| Crystal | Symmetry | Functional | Result |
|---|---|---|---|
| monoclinic Mn₃O₄F₂ | C2/m | r2SCAN+U | Mn 3d orbital occupancy per atom 4.8; centre of gravity of the occupied Mn 3d states with respect to the top of the valence band -3.66 eV; O 2p orbital occupancy per atom 5.0; centre of gravity of the occupied O 2p states with respect to the top of the valence band -2.97 eV; F 2p orbital occupancy per atom 5.7; centre of gravity of the occupied F 2p states with respect to the top of the valence band -4.89 eV |
| monoclinic Sr₄Ta₂O₉ | P2₁/c | r2SCAN meta-GGA | formation energy from the elements -3.28 eV atom⁻¹ |
| orthorhombic ZrPdP | Pnma | r2SCAN meta-GGA | average interband ε₂ between 800 and 2500 nm 24 |
| orthorhombic ordered AgBr₀.₇₅Cl₀.₂₅ | Pmmn | r2SCAN+rVV10 | distance to the convex hull 67 meV per atom; E_coh 2.73 eV atom⁻¹; density 5.42 g/cm^3 |
| Y2Rh3Ir3B4 | P2/m | r2SCAN meta-GGA | CIELAB lightness 79; CIELAB a* 0.00; b* 7; C* 7 |
| monoclinic TlGe₃Br₇ | C2/m | r2SCAN+rVV10 | distance to the convex hull 79 meV per atom; E_coh 2.83 eV atom⁻¹; density 5.19 g/cm^3; formation energy with SOC -0.549 eV atom⁻¹ |
| monoclinic C₈H₁₇NO₂ | P2₁ | r2SCAN+rVV10 | effective mass of holes in the a direction 5.3 m_e; hole effective mass along b 14 m_e |
| Ti2Pd8Sb | C2/m | r2SCAN meta-GGA | Ti 3d orbital occupancy per atom 2.6; DOS-weighted average of E − E_F over occupied Ti 3d states -2.63 eV; Pd 4d orbital occupancy per atom 9.3; DOS-weighted average of E − E_F over occupied Pd 4d states -3.29 eV; Sb 5s orbital occupancy per atom 1.6; DOS-weighted average of E − E_F over occupied Sb 5s states -10.01 eV |